Simulation summary

[r2SCAN+rVV10] Cl-substituted m-HfO2(-111), initially bare, with 6.9 O per nm² removed and 2 Cl added for each, A = 1.31 nm² per surface cell (remark: a rebuilt layer, which a real surface needn't reach): change in the vacuum level from the unmodified surface, with potentials aligned deep in the slab = 2.03 eV
[HSE06//r2SCAN+rVV10] initially bare α-Al2O3(0001) slab carrying 5.1 adsorbed HBr per nm², A = 1.37 nm² per surface cell: change in the vacuum level from the unmodified surface, with potentials aligned deep in the slab = 2.39 eV